Calculations on monoclinic CsScC₂O₆ (C2/c) with r²SCAN + SOC yield a valence spin splitting of 0.00 meV, a valence spin splitting coefficient α of 0.00 eV Å, a conduction spin splitting of 0.00 meV and a conduction spin splitting coefficient α of 0.00 eV Å. With r²SCAN + SOC, we obtain for Sr5In2P6 (Pbam) a valence spin splitting of 0.00 meV, a valence spin splitting coefficient α of 0.00 eV Å, a conduction spin splitting of 0.00 meV and a conduction spin splitting coefficient α of 0.00 eV Å. With r²SCAN + SOC, we obtain for monoclinic Y₇LaO₁₂ (C2/c) a valence spin splitting of 0.00 meV, a valence spin splitting coefficient α of 0.00 eV Å, a conduction spin splitting of 0.00 meV and a conduction spin splitting coefficient α of 0.00 eV Å. Calculations on FrCuBr3 (I4/mmm) with r²SCAN + SOC yield a valence spin splitting of 0.00 meV, a valence spin splitting coefficient α of 0.00 eV Å, a conduction spin splitting of 0.00 meV and a conduction spin splitting coefficient α of 0.00 eV Å. With r²SCAN + SOC, we obtain for orthorhombic AuSbO₄ (Cmmm) a valence spin splitting of 0.00 meV, a valence spin splitting coefficient α of 0.00 eV Å, a conduction spin splitting of 0.00 meV and a conduction spin splitting coefficient α of 0.00 eV Å. Calculations on tetragonal In₂AuLiSe₄ (I4̄2m) with r²SCAN + SOC yield a valence spin splitting of 21 meV, a valence spin splitting coefficient α of 0.67 eV Å, a conduction spin splitting of 9 meV and a conduction spin splitting coefficient α of 0.59 eV Å. With r²SCAN + SOC, we obtain for hexagonal BiAgSeS (P6₃mc) a valence spin splitting of 59 meV, a conduction spin splitting of 12 meV and a conduction spin splitting coefficient α of 0.49 eV Å. With r²SCAN + SOC, we obtain for orthorhombic CuBaSbSe₃ (Pbam) a valence spin splitting of 0.00 meV, a valence spin splitting coefficient α of 0.00 eV Å, a conduction spin splitting of 0.00 meV and a conduction spin splitting coefficient α of 0.00 eV Å. Calculations on C16H12CdN6S4 (P21/c) with r²SCAN + SOC yield a valence spin splitting of 0.00 meV, a valence spin splitting coefficient α of 0.00 eV Å, a conduction spin splitting of 0.00 meV and a conduction spin splitting coefficient α of 0.00 eV Å. Calculations on CsLaTe2 (P63/mmc) with r²SCAN + SOC yield a valence spin splitting of 0.00 meV, a valence spin splitting coefficient α of 0.00 eV Å, a conduction spin splitting of 0.00 meV and a conduction spin splitting coefficient α of 0.00 eV Å. With r²SCAN + SOC, we obtain for half-Heusler CoVGe a valence spin splitting of 0.00 meV and a conduction spin splitting of 0.00 meV. With r²SCAN + SOC, we obtain for K2CaZrSe4 (P2/m) a valence spin splitting of 0.00 meV, a valence spin splitting coefficient α of 0.00 eV Å, a conduction spin splitting of 0.00 meV and a conduction spin splitting coefficient α of 0.00 eV Å. With r²SCAN + SOC, we obtain for Rb4Ca3F10 (I4/mmm) a valence spin splitting of 0.00 meV, a valence spin splitting coefficient α of 0.00 eV Å, a conduction spin splitting of 0.00 meV and a conduction spin splitting coefficient α of 0.00 eV Å. Calculations on orthorhombic AlSr₃Sb₃ (Pnma) with r²SCAN + SOC yield a valence spin splitting of 0.00 meV, a valence spin splitting coefficient α of 0.00 eV Å, a conduction spin splitting of 0.00 meV and a conduction spin splitting coefficient α of 0.00 eV Å. With r²SCAN + SOC, we obtain for tetragonal NbOCl₃ (niobium(V) oxychloride) (P4₂/mnm) a valence spin splitting of 0.00 meV, a valence spin splitting coefficient α of 0.00 eV Å, a conduction spin splitting of 0.00 meV and a conduction spin splitting coefficient α of 0.00 eV Å. Calculations on trigonal Cs₂Sb₂B₂O₇ (P3̄m1) with r²SCAN + SOC yield a valence spin splitting of 0.00 meV, a valence spin splitting coefficient α of 0.00 eV Å, a conduction spin splitting of 0.00 meV and a conduction spin splitting coefficient α of 0.00 eV Å. Calculations on orthorhombic K₂UO₄ (potassium monouranate) (Pbam) with r²SCAN + SOC yield a valence spin splitting of 0.00 meV, a valence spin splitting coefficient α of 0.00 eV Å, a conduction spin splitting of 0.00 meV and a conduction spin splitting coefficient α of 0.00 eV Å. With r²SCAN + SOC, we obtain for monoclinic YPbCsO₃ (P2₁/m) a valence spin splitting of 0.00 meV, a valence spin splitting coefficient α of 0.00 eV Å, a conduction spin splitting of 0.00 meV and a conduction spin splitting coefficient α of 0.00 eV Å. Calculations on orthorhombic (NH₄)₂CO₃·H₂O (Pnma) with r²SCAN + SOC yield a valence spin splitting of 0.00 meV, a valence spin splitting coefficient α of 0.00 eV Å, a conduction spin splitting of 0.00 meV and a conduction spin splitting coefficient α of 0.00 eV Å. Calculations on LiCa2NpO6 (R3) with r²SCAN + SOC yield a valence spin splitting of 30 meV, a valence spin splitting coefficient α of 0.27 eV Å and a conduction spin splitting of 32 meV. Calculations on hexagonal tungsten silicide (P6₂22) with r²SCAN + SOC yield a valence spin splitting of 2 meV, a valence spin splitting coefficient α of 0.13 eV Å, a conduction spin splitting of 16 meV and a conduction spin splitting coefficient α of 0.44 eV Å. Calculations on Ag2TeSe2S (Cc) with r²SCAN + SOC yield a valence spin splitting of 29 meV and a conduction spin splitting of 54 meV. With r²SCAN + SOC, we obtain for monoclinic C₆H₆N₂OS₂ (P2₁) a valence spin splitting of 0.00 meV and a conduction spin splitting of 0.00 meV. With r²SCAN + SOC, we obtain for orthorhombic CuCs₂P (Cmcm) a valence spin splitting of 0.00 meV, a valence spin splitting coefficient α of 0.00 eV Å, a conduction spin splitting of 0.00 meV and a conduction spin splitting coefficient α of 0.00 eV Å.